{"formula": "polar o-phase (Pca21) Hf₀.₅Zr₀.₅O₂ (100) film with 6 layers of metal ions and vacuum on both sides", "case": "c-axis polar, Hf and Zr planes alternating, (1×2) cell, no adsorbates, 2 Nd substituted for Hf and 1 O vacancy in each 51 Å² cell, dopants in the first cation layer at the face of lower vacuum level before doping", "xc": "one-shot HSE06 on r2SCAN+rVV10 orbitals and geometries", "remark": "the same calculation in r2SCAN+rVV10 missed its lab check; the doped film is only metastable; the doped film is only metastable with the dopants in the middle", "segregation energy from the film's middle (negative if favorable) [eV per Nd]": -0.862}